r2SCAN+rVV10 predicts that Fm-3m Pt(111) on Fm-3m HfB12(111), fit 2 has a work of separation (WoS) of 5.04 J m⁻², a closest atomic contact across the interface of 2.02 Å and a junction contact potential of 0.370 eV. r2SCAN+rVV10 with HSE06 band edges predicts that the LaCu2 (0001) (P6/mmm)/BaNb2O6 (001) (C222_1) contact (remark: this method failed a lab check: a barrier's change between two metals on one substrate) has a Schottky barrier to the conduction band of 0.389 eV and a Schottky barrier to the valence band of 3.95 eV. r2SCAN+rVV10 with HSE06 band edges gives the ScNbO4 (110) (P2/c)/RbO (001) (Immm) heterojunction, coincidence cell 2 a VBM of the film relative to the substrate of -3.88 eV and a CBM of the film relative to the substrate of -2.24 eV. r2SCAN+rVV10 predicts that I4/mcm AgAuF4(112) on R-3m KLuS2(0001) has a work of separation (WoS) of 0.653 J m⁻², a closest atomic contact across the interface of 2.57 Å and an interfacial dipole shift of 4.55 eV. r2SCAN+rVV10 gives InSb (110) (F-43m) with a HfTe2 (0001) (P-3m1) overlayer (remark: this method failed a lab check: work of separation) a work of separation (WoS) of 0.219 J m⁻². r2SCAN+rVV10 with HSE06 band edges gives the TlI (010) (Cmcm)/SrSb2O6 (10-11) (P-31m) heterojunction a VBM of the film relative to the substrate of 2.89 eV and a CBM of the film relative to the substrate of 0.287 eV. r2SCAN+rVV10 gives the interface between Rh (111) and SrF2 (111) (remark: this method failed a lab check: a work of adhesion's change between two substrates) an interfacial cleavage energy of 0.590 J m⁻², an effective work of adhesion min(W_sep, 2γ_metal) of 0.593 J m⁻² and an equilibrium contact angle of 141 deg. r2SCAN+rVV10 with HSE06 band edges predicts that the RbTmO2 (10-14) (R-3m)/LaScO3 (111) (Pnma) heterojunction (remark: 4f levels left out) has a VBM of the film relative to the substrate of 0.126 eV and a CBM of the film relative to the substrate of -0.596 eV.